Relaxed structures from a DFT study of an adatom of Ni on free-standing monolayer PdS2 (pentagonal)

They can include metastable forms and reference structures, such as a clean host or a free molecule. Learned potentials proposed many of the starting structures, and made any amorphous part.

A slab (NiPd24S48, net moment 2 μB), relaxed in rev-vdW-DF2:
73
Lattice="16.3053 11.1023 0 -16.3053 11.1023 0 0 0 17" pbc="T T F"
S -1.497 1.477 6.843
S -2.83 4.112 7.461
S -1.16 6.831 7.645
S 2.667 3.956 7.803
S -6.619 6.822 7.751
S 4.276 6.768 7.828
S -8.202 9.578 7.849
S -2.747 9.608 7.771
S 2.702 9.55 7.827
S 9.725 12.336 7.781
S -6.595 12.365 7.85
S 8.089 15.118 7.806
S 9.741 6.81 7.878
S 8.152 9.555 7.851
S -12.077 12.289 7.919
S 4.294 12.332 7.884
S -1.133 12.364 7.864
S -8.177 15.12 7.853
S -2.707 15.159 7.929
S 13.758 9.593 7.983
S 2.699 15.1 7.953
S 4.286 17.873 8.014
Pd -0.687 3.388 8.055
S -1.07 17.947 8.099
S -13.637 9.487 8.162
Pd -3.317 6.218 8.295
Pd 13.03 11.778 8.269
Pd 10.276 14.52 8.349
Pd 2.097 6.131 8.408
Pd -0.593 8.95 8.409
Pd -6.027 8.969 8.439
Ni -0.58 0.622 8.498
Pd 4.812 3.366 8.512
Pd -8.734 6.172 8.506
Pd 7.571 6.172 8.505
Pd 4.854 8.928 8.492
Pd 10.33 8.978 8.498
Pd -8.75 11.734 8.518
Pd -3.3 11.749 8.484
Pd 2.136 11.697 8.528
Pd 7.586 11.712 8.494
Pd -6.017 14.519 8.519
Pd -0.571 14.496 8.602
Pd 4.864 14.478 8.573
Pd -3.261 17.315 8.599
Pd -11.44 8.926 8.661
Pd -14.194 11.668 8.737
Pd 2.153 17.229 8.714
S -3.831 2.857 8.842
S -0.095 5.499 8.905
Pd -0.477 20.058 8.946
S 1.382 2.751 9.021
S -5.448 5.573 8.997
S 5.4 5.534 9.132
S -3.863 8.347 9.059
S 1.542 8.286 9.081
S -5.457 11.114 9.128
S -0.031 11.082 9.147
S 10.914 11.158 9.09
S -9.253 8.329 9.206
S 7.013 8.326 9.158
S -10.889 11.111 9.229
S 5.431 11.082 9.162
S 1.583 13.838 9.24
S -9.316 13.892 9.16
S -3.866 13.897 9.184
S 7.038 13.869 9.163
S -5.44 16.679 9.183
S -3.83 19.491 9.205
S 5.455 16.625 9.261
S -0.005 16.617 9.362
S 1.666 19.336 9.543
S 0.329 21.97 10.157

A slab (NiPd24S48, charge -1, net moment 1 μB), relaxed in r2SCAN+rVV10:
73
Lattice="16.2222 11.0517 0 -16.2222 11.0517 0 0 0 17" pbc="T T F"
S -1.462 1.474 6.846
S -2.834 4.132 7.36
S -1.143 6.821 7.61
S -6.602 6.813 7.707
S 9.665 12.28 7.743
S 2.642 3.923 7.791
S 4.254 6.733 7.807
S 2.681 9.507 7.831
S 8.12 9.518 7.831
S -2.736 9.584 7.774
S 8.017 15.059 7.767
Pd -0.706 3.412 7.937
S 9.71 6.785 7.86
S -8.175 9.543 7.859
S -12.033 12.217 7.926
S -6.558 12.319 7.862
S -1.119 12.312 7.911
S 4.267 12.279 7.911
S -8.127 15.055 7.851
S 13.883 9.672 7.983
S 2.675 15.029 8.028
S -2.669 15.096 7.995
S 4.254 17.793 8.116
Pd -3.304 6.215 8.217
Pd 12.906 11.772 8.184
S -1.025 17.841 8.187
S -13.581 9.415 8.325
Pd 10.206 14.475 8.266
Pd 2.081 6.1 8.381
Pd -6.003 8.942 8.414
Pd -0.594 8.918 8.398
Pd 10.301 8.953 8.445
Ni 15.503 11.331 8.387
Pd 4.78 3.347 8.492
Pd -8.692 6.153 8.494
Pd 7.54 6.151 8.475
Pd 4.829 8.886 8.47
Pd -8.707 11.691 8.519
Pd -3.283 11.705 8.501
Pd 7.543 11.666 8.462
Pd -5.978 14.467 8.523
Pd 2.125 11.639 8.555
Pd 4.841 14.411 8.601
Pd -3.22 17.253 8.616
S -3.825 2.891 8.732
Pd -11.375 8.888 8.734
Pd -0.555 14.419 8.678
Pd -14.133 11.602 8.793
Pd 2.154 17.132 8.843
S 1.328 2.732 8.942
S -0.112 5.485 8.855
S -5.425 5.56 8.899
S -3.847 8.318 9.019
S 10.85 11.123 9.043
S 5.372 5.512 9.088
S 1.531 8.241 9.051
S 6.987 8.295 9.113
S 5.406 11.027 9.147
S -5.437 11.071 9.117
S -9.27 13.841 9.136
S 7.018 13.813 9.13
S -3.762 19.447 9.123
Pd -0.424 19.874 9.114
S -9.184 8.3 9.217
S -0.033 11.026 9.165
S -10.84 11.082 9.236
S -3.844 13.843 9.205
S -5.405 16.63 9.162
S 1.591 13.76 9.295
S 5.447 16.543 9.294
S -0.009 16.516 9.463
S 1.707 19.212 9.731
S -15.937 10.857 10.154

A slab (NiPd24S48, charge -1, net moment 1 μB), relaxed in rev-vdW-DF2:
73
Lattice="16.3053 11.1023 0 -16.3053 11.1023 0 0 0 17" pbc="T T F"
S -1.465 1.452 6.853
S -2.881 4.153 7.262
S -1.157 6.866 7.526
S -6.644 6.835 7.712
S -2.759 9.635 7.695
S 4.267 6.751 7.837
S 2.707 9.552 7.794
S 9.733 12.322 7.777
S -6.602 12.378 7.85
S -1.132 12.381 7.833
S 8.074 15.117 7.796
Pd -0.74 3.495 7.887
S 2.622 3.922 7.877
S 9.739 6.816 7.917
S -8.215 9.577 7.87
S 8.158 9.55 7.873
S -12.074 12.284 7.948
S 4.301 12.335 7.893
S -8.184 15.122 7.886
S 2.708 15.101 7.996
S -2.699 15.176 7.951
S 13.806 9.6 8.069
S -1.054 17.943 8.148
S 4.287 17.866 8.111
Pd -3.328 6.243 8.156
Pd 13.054 11.795 8.241
Pd -0.606 8.97 8.32
S -13.621 9.443 8.255
Pd 10.273 14.522 8.286
Pd 2.075 6.123 8.387
Pd -6.028 8.975 8.405
Pd -3.299 11.76 8.449
Pd -8.731 6.169 8.525
Pd 7.563 6.17 8.535
Pd 4.846 8.92 8.489
Pd 10.337 8.986 8.528
Pd -8.745 11.732 8.543
Pd 2.138 11.694 8.511
Pd 7.591 11.708 8.501
Pd -6.018 14.525 8.538
Ni -0.434 0.992 8.614
Pd 4.787 3.358 8.56
Pd -0.566 14.493 8.615
Pd 4.872 14.469 8.609
Pd -3.256 17.321 8.633
S -3.814 2.893 8.705
Pd -11.421 8.911 8.743
S -0.13 5.529 8.819
Pd -14.139 11.622 8.809
Pd 2.158 17.21 8.804
S -5.431 5.577 8.904
S 1.157 2.613 9.046
S 1.515 8.286 9.016
S -3.852 8.353 8.98
S -5.449 11.114 9.101
S -0.036 11.08 9.101
S 10.937 11.174 9.104
Pd -0.457 20.024 9.074
S 5.384 5.531 9.156
S 7.001 8.324 9.172
S 5.433 11.073 9.163
S -9.33 13.887 9.185
S -3.863 13.897 9.186
S 7.053 13.862 9.171
S -5.438 16.683 9.213
S -3.825 19.503 9.239
S -9.224 8.323 9.256
S -10.877 11.114 9.267
S 1.582 13.82 9.252
S 5.478 16.605 9.323
S -0.013 16.597 9.414
S 1.683 19.306 9.659
S 0.306 21.972 10.147

A slab (NiPd24S48, charge -2), relaxed in r2SCAN+rVV10:
73
Lattice="16.2222 11.0517 0 -16.2222 11.0517 0 0 0 17" pbc="T T F"
S -1.365 1.487 6.875
S -2.826 4.142 7.363
S -6.604 6.819 7.735
S -1.128 6.836 7.675
S 9.645 12.28 7.711
S 2.662 3.941 7.799
S 4.262 6.745 7.837
S 8.105 9.517 7.807
S 7.996 15.067 7.777
S 9.715 6.759 7.894
S -8.167 9.539 7.917
S 2.674 9.527 7.911
S -2.728 9.594 7.871
S 14.001 9.731 7.908
S -11.988 12.224 7.915
S -6.534 12.313 7.925
S -8.108 15.048 7.9
Pd -0.705 3.432 7.968
S 4.253 12.29 8.008
Pd 12.895 11.779 8.126
S -1.112 12.322 8.069
Pd -3.297 6.215 8.245
Pd 10.197 14.474 8.242
S 2.664 15.035 8.189
S -2.655 15.092 8.156
S 4.238 17.794 8.242
Pd 2.095 6.113 8.415
Pd 10.283 8.935 8.429
S -13.571 9.409 8.423
Ni 15.42 11.236 8.382
S -1.044 17.843 8.358
Pd 4.796 3.358 8.511
Pd 7.542 6.148 8.501
Pd -8.689 6.155 8.541
Pd -5.997 8.937 8.47
Pd -0.589 8.924 8.494
Pd 4.829 8.893 8.512
Pd 7.54 11.668 8.468
Pd -8.689 11.688 8.567
Pd -3.28 11.703 8.625
Pd -5.969 14.462 8.605
S -3.837 2.885 8.702
Pd 2.123 11.645 8.681
Pd 4.844 14.412 8.698
Pd -3.241 17.246 8.744
Pd -11.364 8.89 8.82
Pd -14.069 11.608 8.809
S 1.35 2.745 8.934
S -5.421 5.545 8.899
S -0.096 5.495 8.909
Pd -0.548 14.421 8.856
S 10.863 11.106 8.971
Pd 2.148 17.145 9.008
S 5.375 5.521 9.118
S 1.541 8.238 9.12
S -3.847 8.304 9.083
S 6.995 8.3 9.114
S -3.798 19.448 9.144
S 5.42 11.025 9.205
S -5.44 11.059 9.198
S -9.261 13.84 9.178
S 7.037 13.812 9.16
S -5.43 16.629 9.246
Pd -0.427 19.898 9.179
S -9.166 8.3 9.286
S -0.029 11.017 9.303
S -10.825 11.096 9.261
S -3.852 13.835 9.339
S 5.467 16.542 9.381
S 1.6 13.756 9.461
S -0.02 16.527 9.641
S 1.704 19.244 9.859
S -15.899 10.972 10.125

A slab (NiPd24S48, charge -2), relaxed in rev-vdW-DF2:
73
Lattice="16.3053 11.1023 0 -16.3053 11.1023 0 0 0 17" pbc="T T F"
S -1.387 1.491 6.873
S -2.838 4.156 7.34
S -6.646 6.85 7.713
S -1.138 6.866 7.654
S 9.685 12.336 7.689
S 2.678 3.962 7.774
S 4.28 6.778 7.812
S -2.74 9.638 7.847
S 8.146 9.562 7.783
S 8.034 15.137 7.756
S 9.76 6.79 7.863
S -8.209 9.582 7.889
S 2.688 9.572 7.894
S 14.065 9.768 7.891
S -12.054 12.285 7.881
S -6.572 12.37 7.895
S -8.148 15.118 7.87
Pd -0.708 3.445 7.956
S 4.267 12.347 7.994
S -1.122 12.379 8.05
Pd 12.95 11.829 8.117
S -2.667 15.162 8.133
Pd -3.316 6.239 8.227
Pd 10.243 14.538 8.227
S 2.677 15.106 8.18
S 4.25 17.876 8.228
S -1.054 17.924 8.341
Pd 2.106 6.14 8.4
Pd 10.332 8.973 8.411
S -13.641 9.452 8.393
Ni 15.489 11.287 8.4
Pd 4.822 3.373 8.49
Pd -8.737 6.181 8.528
Pd 7.58 6.174 8.481
Pd 4.851 8.931 8.499
Pd -6.03 8.975 8.452
Pd -0.594 8.961 8.482
Pd -8.734 11.739 8.545
Pd 7.572 11.718 8.455
Pd -3.299 11.753 8.609
Pd -6.001 14.525 8.585
S -3.865 2.893 8.7
Pd 2.131 11.695 8.675
Pd 4.864 14.476 8.692
Pd -3.262 17.321 8.732
Pd -11.423 8.929 8.803
Pd -14.137 11.661 8.787
Pd -0.554 14.483 8.848
S 1.351 2.756 8.926
S -0.092 5.512 8.904
S -5.447 5.565 8.891
S 10.914 11.15 8.971
Pd 2.155 17.222 9.008
S 5.406 5.541 9.109
S -3.873 8.334 9.073
S 1.543 8.27 9.119
S 7.027 8.332 9.107
S -3.825 19.531 9.138
S -10.879 11.144 9.245
S -5.468 11.105 9.187
S 5.448 11.068 9.205
S -9.313 13.898 9.165
S 7.067 13.869 9.159
S -5.459 16.7 9.236
Pd -0.434 19.985 9.173
S -9.219 8.333 9.278
S -0.029 11.06 9.301
S -3.879 13.891 9.33
S 5.497 16.613 9.38
S 1.601 13.812 9.464
S -0.021 16.596 9.644
S 1.705 19.333 9.856
S -15.96 11.011 10.127
